Computed values

| Compound | Space group | Case | Functional | Lattice constant a [Å] | Lattice constant b [Å] | Lattice constant c [Å] | Density [g/cm³] | Mean distance to the nearest neighbour [Å] | Shortest distance from S to its first shell of neighbours [Å] |
|---|---|---|---|---|---|---|---|---|---|
| ZrWMo2S8 | Pmm2 | -1% uniaxial strain along [100] | PBE+D3(BJ) | 3.196 | 12.00 | 5.650 | 5.544 | 2.420 | 2.399 |